Simulation summary

Task: estimate the PBEsol+U result for rhombohedral ZnCd3STe3 [R3m].
Answer: volume per atom 30.0 Å3/atom